Computed values

amorphous SiO2 with 4.1×10¹⁴ OH/cm², reaction pyrrole → NC4H4* + H* (by N-H scission, opening one of the surface's Si-O bonds), 1.45 nm² cell
functional: HSE06-D3(BJ)//r2SCAN+rVV10
remark: r2SCAN+rVV10 missed its lab check on barriers; one patch of a glass that a learned potential made; the adsorbed and transition states count from slightly different forms of the surface; the slab has a lower form
activation barrier from the adsorbed state: 2.28 eV

step TiI4* + Al* → TiI3* + AlI* on Al3Ti(110) with Al termination
functional: rev-vdW-DF2
remark: this method missed its lab check
activation barrier with respect to the separately adsorbed reactants: 0.29 eV

2L MoSe2 (3R, AbA/BcB), under a vertical pressure of 0.5 GPa, sites lettered from the bottom, anions in capitals
functional: optB86b-vdW
remark: not checked against measurements
potential step (top vacuum minus bottom vacuum): -59.6 mV
interlayer shear mode of rigid layers: 19.3 1/cm
wavenumber of the rigid-layer breathing mode: 32.3 1/cm
K-point splitting of the top two valence bands: 65 meV
average electrostatic potential at the top-layer atoms relative to the bottom-layer atoms: -56.5 mV

amorphous indium gallium zinc oxide with an atomic ratio of In:Ga:Zn = 5:1:6, O atom (bonded to 2 In and 2 Zn; 3.52 Å from the defect) at an O vacancy (charge +2; the missing O was bonded to 3 In and 1 Zn; nearest metals In at 2.4 Å, In at 2.5 Å, Zn at 2.7 Å, In at 2.9 Å and Zn at 3.1 Å)
functional: r²SCAN
remark: such values missed their lab check; a learned potential made the glass
¹⁷O QCC (C_Q): 2.76 MHz
EFG asymmetry parameter η: 0.54

GaAs (F-43m) with Ge on 3.7% of the As sites (8.1×10²⁰ cm⁻³), periodic array of neutral dopants, at the undoped r2SCAN lattice, no spin-orbit coupling
functional: LAK on r2SCAN geometries
remark: the same calculation in HSE06 missed its lab check
ΔEBM (pristine host, rigid-band model, equal hole density): 0.454 eV
rigid-band optical mass of the undoped host at the same hole density: 0.431 m₀
unscreened intraband plasma energy ħω_p of the dopant-free host with the Fermi level rigidly shifted to the same hole density: 1.61 eV

bare Ru(0001) surface, reaction AlH3(NMe3) → AlH2(NMe3)* + H* (AlH3(NMe3) = trihydrido(trimethylamine)aluminium) at a full inhibitor layer of aniline (bound by aniline → C6H6N* + ½ H2; 1.9 per nm²), 1.57 nm² cell, gas at 10 Pa
functional: transition-state theory on r2SCAN+rVV10
remark: not checked against measurements; assumes that the H is carried off; no path to this product was searched; with estimated vibrations
log10 of the net rate per site in s⁻¹ at 150 °C, ignoring competing reactions: 4.4
log10 of the net rate per site in s⁻¹ at 250 °C, ignoring competing reactions: 4.4
log10 of the net rate per site in s⁻¹ at 350 °C, ignoring competing reactions: 4.3

gaseous Zr2(NMe2)8 in the saturated vapor over solid Zr2(NMe2)8, molecular crystal, space group C2/c, 2 formula units per primitive cell, hypothetical packing copied from the Hf analogue
functional: PBE0-D4//rev-vdW-DF2
remark: the same calculation in rev-vdW-DF2 missed its lab check on differences between like compounds; melting and decomposition are ignored; this method overstates metal-organics' vapor pressures, on average over tenfold; a very soft mode may overstate the entropy and pressure
amount fraction at the temperature at which the equilibrium vapour pressure is 1 Torr: 4e-12

Ge in place of one Pt atom 4.0 Å below the Si-terminated PtSi(011) surface, axes b < a < c
functional: r2SCAN+rVV10 on rescaled rev-vdW-DF2 geometries
remark: the same calculation in rev-vdW-DF2 missed its lab check on pure metals
energy to replace one platinum atom with germanium using the elemental solids as reservoirs: 3.50 eV

AlN, O-vacancy pair (ON–VAl), charge -1, spin 1/2, about C1 symmetry, nucleus: N with 3 Al at 1.80 Å, 3.45 Å from the atom with the most spin
functional: HSE
integrated p spin density inside the atomic PAW sphere: 0.034 electrons

monoclinic HfO2 [P21/c], N interstitial (N_i), net spin 1 μB at charge 0 and 0 μB at charge -1
functional: r2SCAN + one-dimensional multiphonon theory with HSE06 coupling
remark: such values missed their lab check badly, and real capture can be far faster
direct multiphonon-emission cross section for conduction-band electron capture at 300 K, q = 0: 1.3e-17 cm²

Au [Fm-3m], free-standing 1.52 nm diameter [110] nanowire, 30 atoms per repeat, 300 K, current along the wire
functional: RPBE on rescaled r2SCAN geometries
remark: not checked against measurements
ballistic conductance Gb: 21.5 G₀
ballistic electrical conductance divided by cross-section area: 0.893 ×10¹⁵ S/m²
area-normalized ballistic conductance relative to bulk: 1.02
bulk-normalized conductivity (CRTA, same τ as bulk): 0.920

InGaZnO4 in the R3m structure with 25% Ce occupancy of the In positions (dopant density 3.1×10²¹ cm⁻³), crystal with Ga and Zn in separate layers, periodic array of neutral dopants, at the undoped r2SCAN lattice, site symmetry 3m
functional: r²SCAN
remark: not checked against measurements
average bond length around Ce: 2.319 Å
off-site displacement of the cerium atom: 0.04 Å
mag. moment/dopant: 0.80 μB
average nearest-neighbor distance of the replaced atom in the undoped crystal: 2.188 Å

Ni2Si [Pnma], antisite disorder, long-range order parameter 0.51, where 1 is ordered and 0 random
functional: GGA-PBEsol
remark: the lattice partly rebuilt itself on relaxing; a cell changed shape, which a film might not allow
typical nearest-neighbor distance d(Si–Si): 2.56 Å
typical nearest-neighbor distance from Si to Ni: 2.30 Å
typical nearest-neighbor distance d(Ni–Ni): 2.43 Å

pristine W(110), B atom (in BH3; bonded to 3 H, and to 3 W of the surface) of reacted B2H6 (split into BH3 (on W), BH2 (on W) and H (on W)), coverage 0.88 per nm²
functional: RPBE ΔSCF on r2SCAN+rVV10 geometries
remark: not checked against measurements; other products may be lower
ΔBE(B 1s) vs. B bonded to 4 H and B in B2H6(g) after adding Φ of the adsorbate-free surface: -3.17 eV

otherwise H-passivated 4H-SiC(11-20), reaction NH3(g) → NH2* + H* (dissociative adsorption; NH2 goes to the Si atom and H to the C atom) at two bonded surface atoms (bare Si and bare C), 1.07 nm² cell
functional: r2SCAN+rVV10
remark: this method missed its lab check on barriers
activation energy from the adsorbed state: 0.53 eV
transition state energy with respect to the isolated reactants: -1.02 eV
reverse barrier: 2.45 eV

InAl7N8 [Cm], Be substitutional on Al (BeAl), an ordered alloy, on the 4b site with 4 N neighbours at a mean 1.89 Å, with the pure elements as reservoirs
functional: rev-vdW-DF2 with HSE06 band edges
remark: not checked against measurements
formation energy ΔEf with the Fermi level at the center of the bandgap: 1.88 eV
thermodynamically stable charge state at EF = E_VBM + Eg/2: -1 e